DFT results

Q: What does r²SCAN give for InP (F-43m) with Se on 1.56% of the P sites (3.1×10²⁰ cm⁻³) (periodic array of neutral dopants, at the undoped r2SCAN+rVV10 lattice, no spin-orbit coupling) (remark: not checked against measurements; the sampled k-points may miss some valleys)?
A: The Fermi level referenced to the CBM in the charged, jellium-compensated undoped cell with as many conduction electrons is 0.819 eV.

Q: What does TASK on r²SCAN geometries give for InGaZnO₄ in the R3m structure with 25% Ce occupancy of the Ga positions (dopant density 3.1×10²¹ cm⁻³) (crystalline, separate Ga and Zn layers, periodic dopants (q = 0), undoped r2SCAN cell, w/o SOC) (remark: not checked against measurements; dopant states pin the Fermi level, so the carrier count is an estimate)?
A: The electron Fermi energy (EF − Ec) from the unperturbed host band structure at the same carrier concentration is 0.662 eV and the DOS at the Fermi level in the rigid-band approximation (undoped host, same electron density) is 1.1e+21 per eV per cm³.

Task: estimate the TASK on r²SCAN geometries result for Si₃Ge (P-4m2) doped to a level of 1.9×10²⁰/cm³ by replacing 1.56% of its Ge with P (ordered alloy phase, periodic dopants in the neutral charge state, undoped r2SCAN lattice vectors, spin-orbit effects omitted) (remark: not checked against measurements; the sampled k-points may miss some valleys).
Answer: height of the Fermi level above the conduction band bottom 0.270 eV

Task: estimate the LAK on r²SCAN geometries result for InAs (space group F-43m) doped with 2.8×10²⁰ cm⁻³ S occupying 1.56% of the As sublattice (neutral dopants in a periodic supercell, lattice constants fixed at the undoped r2SCAN+rVV10 values, without SOC) (remark: not checked against measurements).
Answer: electron Fermi energy (EF − Ec) from the unperturbed host band structure at the same carrier concentration 1.073 eV and DOS at the Fermi level in the rigid-band approximation (undoped host, same electron density) 1.8e+21 per eV per cm³

Q: What does r²SCAN give for diamond-structure Ge (Fd-3m) in which P replaces 0.463% of the atoms (N_P = 2.0×10²⁰ cm⁻³) (periodic neutral impurities, r2SCAN lattice of the undoped host, spin-orbit coupling neglected, conduction band minimum taken at the L point) (remark: not checked against measurements; the sampled k-points may miss some valleys)?
A: The Fermi level referenced to the CBM in the charged, jellium-compensated undoped cell with as many conduction electrons is 0.211 eV.

Task: estimate the LAK on r²SCAN geometries result for As-doped Si₃Ge (P-4m2, 1.5×10²¹ cm⁻³, 4.17% of Si sites substituted) (ordered alloy, periodic array of neutral dopants, site beside 2 Si and 2 Ge, at the undoped r2SCAN lattice, site symmetry mm2, no spin-orbit coupling) (remark: not checked against measurements; another form is close in energy, and other methods may prefer it; the sampled k-points may miss some valleys).
Answer: Fermi level referenced to the CBM in the charged, jellium-compensated undoped cell with as many conduction electrons 0.492 eV

Task: estimate the LAK on r²SCAN geometries result for InGaZnO4 (R3m) with Ti on 6.25% of the Zn sites (7.7×10²⁰ cm⁻³) (crystal with Ga and Zn in separate layers, periodic array of neutral dopants, at the undoped r2SCAN lattice, no spin-orbit coupling) (remark: not checked against measurements).
Answer: Fermi level referenced to the CBM in the charged, jellium-compensated undoped cell with as many conduction electrons 1.390 eV

Q: What does HSE06 on r²SCAN geometries give for crystalline Si₃Ge (P-4m2) with 3.8×10²⁰ cm⁻³ of Sb impurities at 3.12% Ge-site occupancy (ordered alloy phase, periodic dopants in the neutral charge state, undoped r2SCAN lattice vectors, spin-orbit effects omitted) (remark: not checked against measurements; the sampled k-points may miss some valleys)?
A: The height of the Fermi level above the conduction band bottom is 0.312 eV.